Simulation summary

| crystal | space group | case | functional | remark | result |
|---|---|---|---|---|---|
| amorphous indium gallium zinc oxide with an atomic ratio of In:Ga:Zn = 2:3:1 | - | O atom (bonded to 2 In and 1 Ga; 3.36 Å from the defect) at an O vacancy (charge 0; the missing O was bonded to 2 In and 2 Ga; nearest metals Ga at 1.6 Å, In at 2.0 Å, In at 2.2 Å, Ga at 2.2 Å and Zn at 3.5 Å) | DFT-r2SCAN | not checked against measurements; a learned potential made the glass; with the core hole its sign may differ | initial-state O 1s binding-energy shift (relative to its element's mean in the defect-free film) -0.02 eV; initial-state O 1s binding-energy shift (relative to the same atom without the defect) -0.02 eV |
| orthorhombic Ni2Si | #62 | Al substitutional on Si (Al_Si), rich limits set by the pure elements or spontaneous vacancies, ignoring other compounds | PBEsol on r2SCAN geometries | not checked against measurements | solution energy (Ni-rich, Al from bulk Al) -1.72 eV; solution energy (Si-rich, Al from bulk Al) 0.16 eV |